Task: estimate the DD-PBE0 on HSE06 geometries result for a pair made of Ge on the Al site and Ge on the Al site (Ge_Al–Ge_Al) in AlN (charge -1, spin 1/2, about Cs symmetry, nucleus: Al with 4 N at 1.85 to 1.89 Å, 5.0 Å from the atom with the most spin) (remark: this charge is never the stable one).
Answer: ²⁷Al CQ 1.46 MHz and Voronoi spin population of the atom 0.003 electrons